Computed values

Calculations on the F-43m phase of BAs with Zn-for-B substitution at 6.25% of the B positions (doping level 2.3×10²¹ cm⁻³) (periodically repeated neutral dopants, lattice constants fixed at the undoped r2SCAN values, no SOC) with HSE06 on r²SCAN geometries (remark: not checked against measurements; the Fermi level is uncertain) yield a Fermi level below the valence band edge of 0.533 eV and a Fermi level below the conduction band edge of 2.039 eV.

With r²SCAN, we obtain for GaSb (F-43m) with Si on 3.12% of the Sb sites (5.5×10²⁰ cm⁻³) (periodic array of neutral dopants, at the undoped r2SCAN+rVV10 lattice, no spin-orbit coupling) (remark: not checked against measurements) a Fermi level below the valence band edge of 0.250 eV and a Fermi level below the conduction band edge of 0.756 eV.

Calculations on Hg-doped GaSb (F-43m, 5.5×10²⁰ cm⁻³, 3.12% of Ga sites substituted) (neutral dopant repeated periodically, cell clamped at the dopant-free r2SCAN+rVV10 lattice, SO coupling ignored) with r²SCAN (remark: not checked against measurements) yield a Fermi level below the valence band edge (undoped host with as many holes in rigid bands) of 0.254 eV and a density of states at the Fermi level (undoped host with as many holes in rigid bands) of 3.4e+21 per eV per cm³.

With TASK on r²SCAN geometries, we obtain for Hg-doped InAs (F-43m, 5.6×10²⁰ cm⁻³, 3.12% of In sites substituted) (neutral dopant repeated periodically, cell clamped at the dopant-free r2SCAN+rVV10 lattice, SO coupling ignored) (remark: not checked against measurements) a Fermi level below the valence band edge (undoped host with as many holes in rigid bands) of 0.188 eV and a density of states at the Fermi level (undoped host with as many holes in rigid bands) of 4.5e+21 per eV per cm³.